Computed values

Compound	Symmetry	Case	Functional	Remark	Result	observed
GeS2	P4_2/nmc	S monovacancy	r²SCAN+rVV10 with HSE06 band edges	-	photoluminescence linewidth at 300 K for recombination of a valence-band hole with the defect in charge state -1 0.32 eV	-
ScCo3C	Pm-3m	(111) surface, ending in half a plane of C over ScCo3	DFT-r2SCAN	-	outward displacement of the outermost C atoms relative to the slab centre -0.31 Å	-
C14H14MnN2O5S2	C2/c	-	r²SCAN+rVV10	-	net magnetic moment of the monolayer 5 μB per formula unit; vertical distance between the top and bottom atoms of a layer 8.60 Å; basal spacing of the crystal 7.71 Å; closest interlayer contact distance 2.15 Å	-
Cr4Sc2Si5	Ibam	neutral Si monovacancy, site 8j at 0.08 0.56 0, Si-rich	DFT-r2SCAN	-	unrelaxed E_form 2.18 eV; Δμ_tot 0.6 μB	-
rock-salt MgS (210) surface	-	MgS-terminated, with MgS beneath	DFT-r2SCAN	-	E_surf 0.8 J m⁻²	-
Mg (100) surface	I4/mmm	Mg-terminated, with Mg beneath	DFT-r2SCAN	-	E_surf 0.8 J m⁻²	Mg (P63/mmc): mean surface energy 0.79 J/m²
Zr(O1−xTex)2 (x = 0.031)	P2_1/c	random-alloy phase	DFT-HSE06	The cell didn't keep the structure that is given, since its atoms moved up to 0.9 Å from their sites, so its values are those of a distorted form	calculated electronic band gap Eg with SOC included 3.26 eV	-
Li2CoGeS4	Pc	(011) surface, ending in half a plane of Li over S, from the bulk band edges	DFT-HSE06	-	E_vac − E_VBM 6.7 eV	-
Ca3HfN6Zr2	C2/m	Zr monovacancy	r²SCAN with HSE06 band edges	further charges may be stable	zero-phonon line (ZPL) for hole capture at q = -4 0.86 eV; Franck-Condon shift dFC for capture of a hole by a center of charge -4 0.42 eV; average vibrational quantum for hole capture by a center of charge -4 37 meV; Huang–Rhys factor (lower bound) for hole capture in the -4 charge state 11.2; classical barrier ΔEb for non-radiative hole capture in the -4 charge state 0.12 eV; peak emission energy Eem for hole capture at charge -4 (if radiative) 0.45 eV	-
HgC4N2H4Cl2	C2/m	-	DFT-HSE06	-	calculated single-layer band gap 3.61 eV	-
defect chalcopyrite Al2HgSe4	-	N replacing Se	r²SCAN with HSE06 band edges	further charges may be stable	zero-phonon line for electron capture in charge state 0 1.51 eV; lattice relaxation energy for electron capture by the 0 charge state 0.47 eV; mean phonon energy Eph for capture of an electron by the 0 charge state 43 meV; classical barrier height Eb for radiationless electron capture at defect charge 0 0.56 eV; photoluminescence peak energy for radiative recombination of a conduction-band electron with the defect in charge state 0 1.04 eV; luminescence band width at 300 K for capture of an electron by the defect with charge 0 0.41 eV	-
BaVOF4	Fdd2	-	r²SCAN+U	-	nearest-neighbour bond length d(V–O) 1.61 Å; nearest-neighbour bond length d(V–F) 1.90 Å; nearest-neighbour bond length d(Ba–F) 2.66 Å	-